Simulation summary

Within transition-state theory on rev-vdW-DF2//r²SCAN+rVV10, the reaction O-H* + Y(MeCp)3 → O-Y(MeCp)2* + MeCpH (Y(MeCp)3 = tris(methylcyclopentadienyl)yttrium) at a full inhibitor layer of (dimethylamino)trimethylsilane (bound by SiMe3(NMe2) + H* → SiC3H9* + C2H7N; 2.5 per nm²), less one molecule per cell, on a-HfO₂ (6.7 OH/nm²) (1.19 nm² slab cell, gas phase at 10 Pa) (remark: not checked against measurements; one patch of a glass that a learned potential made; with estimated vibrations) is found to have a Arrhenius activation energy of the reaction from the adsorbed state (250 °C) of 1.15 eV, a log10 of the rate constant of the reaction from the adsorbed state in s⁻¹ (250 °C) of -0.4, a log10 of the reverse rate constant in s⁻¹ (250 °C) of 7.5 and a log10 of the reaction probability per collision (250 °C) of -11.3.
The reaction [C6H6O3P]* + Ru(tmm)(CO)3 → [C6H6O3P]Ru(tmm)(CO)2* + CO (Ru(tmm)(CO)3 = tricarbonyl(trimethylenemethane)ruthenium) at a full inhibitor layer of phenylphosphonic acid (bound by PhPO3H2 + OH* → PC6H6O3* + H2O; 3.4 per nm²) on a-SiO₂ (4.1 OH/nm²) (1.45 nm² slab cell, gas phase at 10 Pa) was studied in transition-state theory on HSE06-D3(BJ)//r²SCAN+rVV10 (remark: not checked against measurements; an unconfirmed saddle; one patch of a glass that a learned potential made; the slab has a lower form; with estimated vibrations), where its Arrhenius activation energy of the reaction from the adsorbed state (250 °C) equals 1.83 eV, its log10 of the rate constant of the reaction from the adsorbed state in s⁻¹ (250 °C) equals -5.7, its log10 of the reverse rate constant in s⁻¹ (250 °C) equals 8.9 and its log10 of the reaction probability per collision (250 °C) equals -18.5.
Within transition-state theory on optB88-vdW//r²SCAN+rVV10, the reaction Mo(PhEt)2 → MoC8H10(H)* + C8H10* (addition of the surface's O-H to its PhEt ligand and its Mo, with what it took from the surface in brackets, in which further bonds part too; Mo(PhEt)2 = bis(ethylbenzene)molybdenum) on TiN(111), with a full layer of O in the places of the next N, and H on one O in three (1.62 nm² cell, gas at 10 Pa) (remark: r2SCAN+rVV10 missed its lab check on sticking probabilities) is found to have a Arrhenius activation energy of the reaction from the adsorbed state (250 °C) of 1.85 eV, a log10 of the rate constant of the reaction from the adsorbed state in s⁻¹ (250 °C) of -4.4, a log10 of the reverse rate constant in s⁻¹ (250 °C) of -7.2 and a log10 of the reaction probability per collision (250 °C) of -9.6.